Computed values

Task: estimate the r2SCAN result for AlInO₃ (R3̄c, No. 167).
Answer: directionally averaged hole effective mass (harmonic mean) 5.658 m_0

Q: What does PBE+D3(BJ) give for TaVO5 (P21/m) (+2.4% biaxial strain in the (001) plane) (remark: doubtful)?
A: The directionally averaged hole effective mass (harmonic mean) is 2.167 m_0.

Task: estimate the LDA (VWN) result for cubic trilithium bismuthide (Fm3̄m, No. 225) (under uniaxial strain of -0.75% in the [111] direction).
Answer: directionally averaged hole effective mass (harmonic mean) 0.191 m_0

In the lab, unstrained B (β-rhombohedral, R-3m) shows a hole mass of 1.8 m_e.
Task: estimate the LDA result for alpha-B (R-3m) (-2.4% biaxial strain in the (10-10) plane).
Answer: directionally averaged hole effective mass (harmonic mean) 0.279 m_0